Crystal	Space group	Method	Distance between the nearest tin and selenium atoms [Å]	Distance between the nearest strontium and selenium atoms [Å]
SrSnSe2	P21/c	r2SCAN+rVV10	2.73	3.11